First-principles data

[GGA-PBEsol] LaYCu2O4 in P-6m2, hexagonal, m/n superlattice, m = 2, n = 2: CBM effective mass = 0.96 m_0
[GGA-PBEsol] ordered RbSbS0.5TeSe0.5 in P1, triclinic: CBM effective mass = 0.60 m_0
[DFT-LDA] Cd6ZnS2Se5 in R3m: CBM effective mass = 0.06 m_0
[r²SCAN] ordered AgAlTe0.5Se1.5 in C2, monoclinic: CBM effective mass = 0.16 m_0
[r2SCAN+SOC] Rb2Pb2S3 in C2/m, monoclinic: CBM effective mass = 0.52 m_0
[r²SCAN] SrMg2BiSb in Cmcm, orthorhombic (remark: doubtful): CBM effective mass = 0.32 m_0
[r²SCAN] SrIn2S2Se2 in Cccm, orthorhombic: CBM effective mass = 0.26 m_0
[GGA-PBEsol] ordered BeSnP1.5As0.5 in C2, monoclinic: CBM effective mass = 0.31 m_0
[MS2] BaSrCa2As2O in I4mm, tetragonal: CBM effective mass = 0.25 m_0
[HLE16] TiSnS4 in P3m1, trigonal (remark: doubtful): CBM effective mass = 0.49 m_0
[GGA-PBEsol] Na2CaCl4 in C2/m, monoclinic: CBM effective mass = 0.43 m_0
[r²SCAN] Ba4AsSe2Cl in P2/m, monoclinic: CBM effective mass = 0.42 m_0